Calculated properties

Rh2In2Sn (space group P4/mbm) by MACE-MPA-0 (machine-learned potential) -> K0 106 GPa
Cs2InCl5 (space group I4mm) by DFT (r2SCAN) -> K0 11 GPa
Mg3Sc3CuGe2 (space group P-62m) by PET-OMAD-S (machine-learned potential) -> K0 73 GPa
Hg2ZnTe3 (space group I-4m2) by PET-MAD-S 1.6 (machine-learned potential) -> K0 42 GPa
SrMgPdAg (space group R3m) by DFT (PBEsol) -> K0 44 GPa
ordered Sr0.5Ca0.5Pt3Ga2 (space group P6/mmm) by SevenNet-0 (machine-learned potential) -> K0 139 GPa
Mn2Fe2PdNi5 (space group Pmmm) by DFT (r2SCAN) -> K0 174 GPa
InMnGaF6 (space group P312) by DFT (PBEsol) -> K0 37 GPa
Rh4Ag5 (space group I4/mmm) by PET-OMAD-S (machine-learned potential) -> K0 158 GPa
Nb2Pt2Ag5Pd3 (space group Cm) by DFT (r2SCAN) -> K0 158 GPa
Hf2WAlGa2 (space group C2/m) by hybrid DFT (HSE06) -> K0 157 GPa
Y2PTe (space group R-3m) by DFT (PBEsol) -> K0 79 GPa